Formula  Symmetry  Case  Theory  Remark  Result
Mo3Nb5  P4/mmm  P = 1.5 GPa  HSE12s  -  calculated Eg 0.0 eV
Sr2AlAsO6  Fm-3m  -  DFT (PBEsol)  without LO-TO splitting  maximum zone-center phonon frequency (no LO-TO splitting) 790 1/cm